Simulation summary

## ordered In0.4Al0.6As(010) [Cm, monoclinic], 8.3 Å film
LDA results
calculated energy band gap: 1.17 eV

## nickel phosphorus triselenide [C2/m, monoclinic], two-dimensional structure, 2 layers
r2SCAN results
remark: not the ground state
calculated energy band gap: 0.50 eV
measured: bulk NiPSe3 (C2/m): optical gap = 1.2 eV

## Zr4CuC2N [R-3m]
HISS results
calculated energy band gap: 0.00 eV

## CrRh2Te4(001) [C2/m, monoclinic], 5.9 Å film
HISS results
calculated energy band gap: 0.00 eV

## Sr3Cu2In4(110) [C2/m, monoclinic], 17.2 Å film
AM05 results
calculated energy band gap: 0.00 eV

## iridium diboride(100) [Pmmn, orthorhombic], 7.8 Å film
HSE06 results
calculated energy band gap: 0.00 eV

## HfTiV2N4 [R3m], (11-20) surface, 7.5 Å film
PBEsol results
calculated energy band gap: 0.00 eV

## VMo11(001) [Immm, orthorhombic], 13.2 Å film
HSEsol results
calculated energy band gap: 0.00 eV

## LaPdIn2, slab cut parallel to the (001) plane, about 11 Å thick, with Sn for the outermost In
rev-vdW-DF2 results
calculated energy band gap: 0.00 eV

## SrAu3Ga [P4/nmm, tetragonal]
HSE06 results
calculated energy band gap: 0.00 eV

## InAl2P2As [I-4m2], (100) surface, 6.0 Å film
HSE06 results
calculated energy band gap: 1.05 eV

## AgGa4Al3(010) [C2/m, monoclinic], 5.8 Å film
PBEsol results
calculated energy band gap: 0.00 eV